First-principles data

crystal & case & method & remark & reaction entropy change ΔS at 298 K and a pressure of 1 bar [J/(mol K)] & vibrational zero-point term in Δ$_{r}$H [kJ mol⁻¹] \\
\hline
the gas-phase oxidative addition Ir(C2H4)(acac) + Si2H6 → Ir(C2H4)(SiH3)2(acac) & acac: acetylacetonate & ωB97X-D3(BJ) & the bond is only partly broken in the product & -178.5 & 11.5 \\
exchange reaction SiBr$_{4}$(g) + AlH(CH$_{3}$)$_{2}$(g) → SiHBr$_{3}$(g) + Al(CH$_{3}$)$_{2}$Br(g) & - & ωB97X-D3(BJ) & - & 15.9 & 6.9 \\
gas-phase reaction Si(CH3)3(N(CH3)2) + SiF(OH)(OSiH3)2 → Si(CH3)3(OSiF(OSiH3)2) + HN(CH3)2 & second reactant: a molecular model of a silanol beside a fluoride; surface modeled: silica & ωB97X-D3(BJ) & - & -27.9 & 5.1 \\
gas-phase abstraction MoO2(acac)2 + H → MoO2(CH3C(O)CHC(CH2)O)(acac) + H2 & acac: acetylacetonate & ωB97X-D3(BJ) & - & 22.1 & -8.8 \\
TaCl$_{4}$ + SiH$_{3}$Cl abstraction channel of the gas-phase TaCl$_{5}$ + SiH$_{3}$ reaction & - & ωB97X-D3(BJ) & - & 18.3 & 8.6 \\
gas-phase ligand exchange Pt(MeCp)(CH3)3 + Al(CH3)3 → Pt(CH3)4 + Al(MeCp)(CH3)2 & - & ωB97X-D3(BJ) & - & 5.5 & -1.9 \\
gas-phase reaction Al(CH3)3 + SiF(OH)(OSiH3)2 → Al(OSiF(OSiH3)2)(CH3)2 + CH4 & second reactant: a molecular model of a silanol beside a fluoride; surface modeled: silica & ωB97X-D3(BJ) & the new group bends back onto the metal, which a surface may not allow & -66.2 & 6.3 \\
gas-phase reaction Hf(N(CH3)2)4 + cyclo[NHSiH2NHSiH2] → Hf(cyclo[NSiH2NHSiH2])(N(CH3)2)3 + HN(CH3)2 & second reactant: a molecular model of a silazane ring of two Si; surface modeled: silicon nitride & ωB97X-D3(BJ) & a structure keeps a stray imaginary mode & 8.0 & 5.7 \\
exchange reaction TaCl$_{5}$(g) + Al(CH$_{3}$)$_{3}$(g) → Ta(CH$_{3}$)Cl$_{4}$(g) + Al(CH$_{3}$)$_{2}$Cl(g) & - & ωB97X-D3(BJ) & - & 17.3 & 2.4 \\
the gas-phase abstraction HfF4 + SiH3 → HfF3 + SiH3F & - & ωB97X-D3(BJ) & - & 13.4 & 9.0 \\
gas-phase reaction BCl$_{3}$ + CH$_{3}$CH(CH$_{3}$)OH → BCl$_{2}$OCH(CH$_{3}$)$_{2}$ + HCl & - & ωB97X-D3(BJ) & - & -19.3 & -7.4 \\
gas-phase oxidative addition of H$_{2}$O to Ru(CO)$_{4}$ to form RuH(OH)(CO)$_{4}$ & - & ωB97X-D3(BJ) & - & -149.3 & 4.0 \\